DFT results

oxygen vacancy near the Al2O3/Al0.25Ga0.75N(0001) interface, 0.8 Å into the amorphous Al2O3 from interface 1, the Ga face, (0001), of Al0.25Ga0.75N against Al2O3, total charge 0, reaction: the O vacancy + H2 → 2 H on its cations; r²SCAN + harmonic transition-state theory (remark: one path at one site in one model; an end point may not be fully relaxed; more than one step, with one saddle converged; the path dips below its end; the products have a lower arrangement; only H's modes are counted; no tunnelling; not checked against measurements); KIE (k_H/k_D) of the reverse reaction at 125 °C: 3.2; KIE (k_H/k_D) of the reverse reaction at 400 °C: 2.1
β-silicon nitride, As_N defect, at the N site with 3 Si neighbors (average distance 1.74 Å), spin moment 1 μB in the -3 charge state and 0 μB in the -4 charge state; r2SCAN (remark: it has rearranged away from the named sites; one charge is never the lowest (negative U); an unsure charge correction; such values missed their lab check); 0 K emission peak width (FWHM) for capture of a VBM hole by the -4 charge state: 0.45 eV
Ti(NH2)I2* dissociation to Ti(NH)I2* + H* on the TiN(100) surface exposing both N and Ti; rev-vdW-DF2 (remark: this method missed its lab check); transition-state energy relative to the adsorbed reactant: 0.95 eV
rupture of the Si–N linkage of Si(NH2)2(OH)-NHSiH3, a molecular model of silicon nitride, by HF together with acetic acid in aqueous medium, reactants plus 3 explicit H2O, preformed etchant complex conc. 1 M, associative mechanism; LC-ωPBE-D3(BJ)/SMD//B3LYP-D4 (remark: this method missed its lab check; the change with temperature is unreliable; probably overstates the barrier, as another protonated group would leave first; a lower path may exist; ωB97M-V's Si-N barriers are far below those from measured etch rates); decadic logarithm of the Eyring–Polanyi rate per bond in s⁻¹ at 80 °C with the pre-formed etchant complex at 1 mol dm⁻³: 3.0
organosilicate glass (SiCOH) with 25% of the bridging O atoms replaced by CH2 (Si32C16O48H32 supercell), reaction Si-C + NH3 → Si-NH2 + H-C of one molecule with one Si-C bond, for one representative 1.87 Å Si–C bond, attacked Si coordinated by 2 O and 2 C, leaving C by 2 H and 2 Si, at 108°, 108° and 120° to the breaking bond; r²SCAN on r²SCAN+rVV10 geometries (remark: barely checked against measurements; the glass is a bond-switching model; probably about 0.2 eV too low, to judge by coupled cluster on molecules); TS energy (relative to the isolated molecule and bare glass): 2.57 eV; barrier to reaction from the molecule's energetically most favourable state beside the bond: 2.63 eV
wurtzite ZnO co-doped with Li (8.33% of cation sites) and B (8.33% of cation sites), fully relaxed, single Zn40Li4B4O48 SQS; r²SCAN+rVV10 (remark: not checked against measurements); unit-cell edge length a: 3.190 angstrom; unit-cell edge c: 5.088 angstrom
amorphous Si-O-C network in which 9% of the atoms are C and none are H (model stoichiometry Si42C10O64), reaction Si-O + HCl → Si-Cl + H-O of one molecule with one Si-O bond, activated complex for one scissile bond of 1.7 Å, chosen for a low-energy TS, Si under attack linked to 3 O and 1 C, leaving-group O linked to 2 Si at 125° to that bond; r²SCAN+rVV10 (remark: the glass is a bond-switching model); imaginary frequency ν‡ with the rest of the glass network frozen: 48 cm^-1; distance of the departing oxygen atom from the attacked silicon atom: 1.89 angstrom; r(Si_attacked–Cl_molecule): 2.68 angstrom; separation between the incoming molecule's Cl and the transferred H: 1.67 angstrom; internuclear distance r from the migrating H to the leaving-group O: 1.09 angstrom
gas-phase dissociation Fe(CO)4(CNMe) → Fe(CO)4 + CNMe, CNMe: methyl isocyanide; PBE0-D3(BJ)//ωB97X-D3(BJ) (remark: not checked against measurements; the double hybrid and the other functionals disagree; a ground state's spin is unsure); bond cleavage energy at 0 K: 1.80 eV
gaseous benzotriazole; r²SCAN-D4//ωB97X-D3(BJ) (remark: not checked against measurements; more diffuse functions might bind the anion more; the ion is at best metastable); vertical photodetachment energy of the anion: 0.13 eV
HF-assisted hydrolysis of the Si-F bond of Si(SiH3)3-F (cluster model of halogen-etched Si) in water, microsolvated by 3 extra waters, 1 mol/L etchant, associative route; PBE0-D3(BJ)/SMD//B3LYP-D4 (remark: this method missed its lab check); ΔG‡ at 25 °C (maximum rise in G from the reactants or any prior minimum): 72.1 kJ mol⁻¹; lg(k/s⁻¹) per bond from Eyring theory at 25 °C and c(etchant) = 1 mol/L: 0.2
surface reaction Al(C2H5)2F_ads → Al(C2H5)F_ads + C2H5_ads at the Al/Rh-terminated (110) surface of RhAl; harmonic transition-state theory on optB88-vdW//rev-vdW-DF2 (remark: the same calculation in rev-vdW-DF2 missed its lab check on barriers); log10(k_f/s⁻¹) at 200 °C: 11.5; log10(k_f/s⁻¹) at 300 °C: 11.8; log10(k_f/s⁻¹) at 400 °C: 12.0; log10 of the reverse reaction rate per site in s⁻¹ at unit coverages and 300 °C: 9.4; base-10 logarithm of the reactive sticking coefficient at 300 °C: 0.0
gas-phase electron-impact dissociative ionization Bi(NH2)2 + e⁻ → NH2⁺ + Bi(NH2) + 2e⁻; PBE0-D3(BJ)//ωB97X-D3(BJ) (remark: not checked against measurements); minimum energy thermochemically required for the reaction at 0 K: 13.02 eV
amorphous SiO2 with 4.1 OH per 100 Å² of surface, reaction O-H* + WF6 → O-WF5* + HF at a full inhibitor layer of (dimethylamino)trimethylsilane (bound by SiMe3(NMe2) + H* → SiC3H9* + C2H7N; 2.8 per nm²), cell footprint 1.45 nm², gas pressure set to 10 Pa; transition-state theory on rev-vdW-DF2//r²SCAN+rVV10 (remark: not checked against measurements; one patch of a glass that a learned potential made; the slab has a lower form; with estimated vibrations); log10 of the net rate per site in s⁻¹ at 250 °C, for this reaction in the absence of competing ones: -17.8; log10 of the net rate per site in s⁻¹ at 400 °C, for this reaction in the absence of competing ones: -14.1; log10 of the net rate per site in s⁻¹ at 550 °C, for this reaction in the absence of competing ones: -11.7
bromellite (beryllium oxide), v_Be-v_O pair, charge -2, atom: Be with 4 O at 1.54 to 1.71 Å, 2.6 Å from the defect; PBEsol ΔSCF on r²SCAN geometries (remark: such values missed their lab check, which had only other elements); Be 1s core-level shift relative to the perfect crystal: -1.57 eV
low-k organosilicate glass (SiCOH) with a 2:3 CH3:Si ratio (Si27C18O45H54 supercell), reaction Si-CH3 + HCl → Si-Cl + CH4 of one molecule with one Si-CH3 bond, for one representative 1.85 Å Si–C bond, attacked Si coordinated by 3 O and 1 C, leaving C by 3 H and 1 Si, at 108°, 112° and 113° to the breaking bond; rev-vdW-DF2 on r²SCAN+rVV10 geometries (remark: not checked against measurements; the glass is a bond-switching model); ΔE(free molecule + empty glass → pre-reaction complex): -0.36 eV
initially bare monoclinic HfO2(-111), after adsorbing 5.3 HF per nm², 1.31 nm² cell; r²SCAN+rVV10 (remark: a rebuilt layer, which a real surface needn't reach; from a provisional projection); ICOHP(F-Hf), mean for added F bonded to 1 Hf: -5.79 eV; mean fluorine–hafnium bond order (ICOBI) for added fluorine bound to 1 Hf: 0.64
the gas-phase dissociative electron attachment e⁻ + SiF(NMe2) → SiF⁻ + NMe2; r²SCAN-D4//ωB97X-D3(BJ) (remark: not checked against measurements); minimum energy thermochemically required for the reaction at 0 K: 2.94 eV
N on O's site in amorphous In-Zn oxide (In:Zn = 1:2), at an O site originally bonded to Zn at 1.93 Å, Zn at 2.07 Å, Zn at 2.07 Å, Zn at 2.15 Å, Zn at 2.16 Å; HSE06 (relaxed in HSE06) (remark: a learned potential made the glass; not checked against measurements, and a related check on crystals missed; one site in one model); reaction energy E_r for occupying the vacant O site from ½N2 (charge state going from 0 to -1, electron chemical potential at the CBM, negative if downhill): 0.31 eV; reaction energy E_r for occupying the vacant O site from ½N2 (charge state going from +2 to -1, electron chemical potential at the CBM, negative if downhill): 1.69 eV
rock salt Ga0.75Sc0.25N with B on 4.17% of the cation sites, stress-free, one quasi-random Ga34Sc12B2N48 cell; r2SCAN (remark: not checked against measurements); unit-cell edge length a: 4.314 angstrom
AlH2Cl adsorbate on the Al/Ni-terminated NiAl(110) facet; RPBE//rev-vdW-DF2 (remark: the same calculation in rev-vdW-DF2 missed its lab check on binding energies); harmonic ΔG_ads at 200 °C, 10 Pa: -0.13 eV; harmonic ΔG_ads at 300 °C, 10 Pa: 0.12 eV; harmonic ΔG_ads at 400 °C, 10 Pa: 0.37 eV
the transition state of the gas-phase ligand exchange MoF6 + AlH3 → MoHF5 + AlH2F, singlet path, step 1 of 2; ωB97X-D3(BJ); absolute frequency of the imaginary mode: 178 cm^-1; sum of Hirshfeld charges on the atoms of the first reactant: 0.21 e
the I2 stacking fault on (0001) in a random hcp Ru0.833Mo0.167 alloy, without segregation; PBEsol on r²SCAN geometries (remark: the same calculation in r2SCAN missed its lab check); stacking fault energy (SFE): 543 mJ/m²
gas-phase dissociative ionization e⁻ + InH2(NMe2) → InH(NMe2) + H⁺ + 2 e⁻; PBE0-D3(BJ)//ωB97X-D3(BJ) (remark: not checked against measurements); minimum energy thermochemically required for the reaction at 0 K: 16.57 eV
α-AlF3(01-12) with an added AlF3 monomer, added Al atom (originally bonded to 5 F) carrying 1 Cl (the surface has 1 F fewer), surface area of 1.92 nm² per cell; r²SCAN+rVV10; q_Bader(Al): 2.60 e; outward atomic displacement of Al: 0.03 angstrom; shortest Al–surface bond length: 1.83 angstrom; N_b(Al–surface), remaining: 4
cubic silicon (Fd-3m), H interstitial at the perfect screw (0°) dislocation, Burgers vector 1/2⟨110⟩, line along ⟨110⟩, core structure: glide set, reconstructed with a double period, one defect per 15.4 Å of line; dielectric-dependent r²SCAN hybrid on r²SCAN geometries (remark: the same calculation in r2SCAN missed its lab check); dislocation binding energy of the defect with charge +1, positive if attractive: 0.81 eV
gas-phase reaction CH3C(CH3)C(CH3)CH3 → CH3C(CH2)C(CH3)CH3 + H; ωB97M-V//PBE0-D3(BJ) in PySCF (remark: not checked against measurements); enthalpy of reaction at 298 K: 355.1 kJ mol⁻¹
gaseous Zr(OMe)3(SMe), name: (methanethiolato)trimethoxozirconium; ωB97M-V//ωB97X-D3(BJ); S 3p character of the orbital vacated on vertical ionization: 83 %; H 1s character of the orbital vacated on vertical ionization: 5 %; O 2p character of the orbital vacated on vertical ionization: 5 %; Zr 4d character of the orbital vacated on vertical ionization: 5 %; RMS radius of the orbital vacated by vertical ionization: 1.6 angstrom
MoO2Cl2 adsorbed on NH2/NH3-terminated AlN(0001), 3 NH2 and 1 NH3 per 4 top Al atoms, molecular adsorption, coverage 1.00 nm⁻²; ωB97M-V//r²SCAN+rVV10 (remark: not checked against measurements; the slab has an unscreened polarization field); E_slab+ads − E_slab − E_ads,free: -0.60 eV
epsilon-AuSn2, structure optimized with r2SCAN, axes chosen so that c > b > a; PBEsol; a-axis ρ₀λ figure of merit in the constant-mean-free-path approximation: 20.4 ×10⁻¹⁶ Ω m²; ρ₀λ product along b (constant mean free path approximation): 21.4 ×10⁻¹⁶ Ω m²; resistivity–mean free path product for transport along c, constant-λ approximation: 32.6 ×10⁻¹⁶ Ω m²; resistivity-mean free path product ρλ in the constant-λ approximation (from the orientationally averaged conductivity): 23.8 ×10⁻¹⁶ Ω m²
bare m-ZrO2(-111) with adsorbed CH2, molecular adsorption, coverage 0.75 nm⁻²; ωB97M-V//r²SCAN+rVV10 (remark: not checked against measurements); E_slab+ads − E_slab − E_ads,free: -3.24 eV
an isolated pair of neutral C and Pt atoms, lowest electronic state found; scalar-relativistic r²SCAN; energy of the next electron configuration found above the lowest at 0.7 Å separation: 0.82 eV
bare Rh(111) slab, surface Rh atom (bonded to 9 Rh, and to O and Ru of the adsorbate; 0.1 Å above the adsorbate-free surface's top heavy atom) beside reacted RuO4 (split into O3Ru (on Rh) and O (on Rh)), adsorption density 1.01 nm⁻²; r²SCAN on r²SCAN+rVV10 geometries (remark: other products may be lower); Bader atomic charge q(Rh) in the electronic ground state: 0.18 e; Bader atomic charge q(Rh) in the core-hole final state, hole charge counted: 0.04 e